Computed values

Ni5YB2 [Immm], neutral Y vacancy, 32-atom cell by DFT (PBEsol) → D(E) averaged from about 0.4 eV below to about 0.4 eV above EF 0.536 states/eV per atom
CuGe3As4 [Pmn21] by DFT-LDA → D(E) averaged from about 0.4 eV below to about 0.4 eV above EF 0.268 states/eV per atom
Mg8CaSrGe6 [I4/mmm] by DFT (PBEsol) → D(E) averaged from about 0.4 eV below to about 0.4 eV above EF 0.215 states/eV per atom, alloy formation enthalpy from the P4/mmm parent compounds SrMg4Ge3 and CaMg4Ge3 1.052 meV per atom
Nb2TiGe [Cmcm] by DFT-LDA → D(E) averaged from about 0.4 eV below to about 0.4 eV above EF 0.847 states/eV per atom
MoNbZr2S8 [Imm2], neutral S vacancy (site 1 of 4), 24-atom cell by r2SCAN+SOC → D(E) averaged from about 0.4 eV below to about 0.4 eV above EF 0.438 states/eV per atom
Co2Al2Si [P-3m1] by DFT (PBEsol) → D(E) averaged from about 0.4 eV below to about 0.4 eV above EF 0.581 states/eV per atom
FeRh2S4 [I41/amd], Cl substituting for S, 1 in 16 by MS-PBEl → D(E) averaged from about 0.4 eV below to about 0.4 eV above EF 0.515 states/eV per atom, DOS spin polarization near EF -1.77 %, total spin moment ms of the cell 7.657 μB, maximum atom-resolved spin moment 2.109 μB
TlKTe5 [Cm], neutral Te interstitial, 28-atom cell by DFT (PBEsol) (remark: doubtful) → D(E) averaged from about 0.4 eV below to about 0.4 eV above EF 0.272 states/eV per atom
NiMg11Sr [P-1], neutral Ni interstitial, 26-atom cell by HSE06 hybrid DFT → D(E) averaged from about 0.4 eV below to about 0.4 eV above EF 0.401 states/eV per atom
Zn4CuPd3Sr2 [P-4m2], Au dopant on a Zn site (site 3 of 3), 25% Au by LDA (VWN) → D(E) averaged from about 0.4 eV below to about 0.4 eV above EF 0.349 states/eV per atom
Sr2SnGe2 [P4/mbm], neutral Ge-on-Sn antisite, 30-atom cell by HSE06 hybrid DFT (remark: doubtful: the cell's symmetry or starting geometry may have kept it from a lower structure) → D(E) averaged from about 0.4 eV below to about 0.4 eV above EF 0.374 states/eV per atom
Cu2Au3Co3Sc8 [I4/mmm] by N12 → D(E) averaged from about 0.4 eV below to about 0.4 eV above EF 0.765 states/eV per atom
MoSi2-type AlCr2 by OFR2 → D(E) averaged from about 0.4 eV below to about 0.4 eV above EF 0.745 states/eV per atom
AlCuGe [F-43m], neutral Cu on the Ge site, 24-atom cell by r2SCAN meta-GGA → D(E) averaged from about 0.4 eV below to about 0.4 eV above EF 0.264 states/eV per atom
Ag3AsO4 [P-43n], Co dopant on an As site, 1 in 4 by DFT (PBEsol) → D(E) averaged from about 0.4 eV below to about 0.4 eV above EF 0.399 states/eV per atom, DOS spin polarization near EF 19.23 %, total spin moment ms of the cell 4.11 μB, maximum atom-resolved spin moment 2.352 μB
Nb4O5 [P42/nmc] by LDA (VWN)+SOC → D(E) averaged from about 0.4 eV below to about 0.4 eV above EF 0.326 states/eV per atom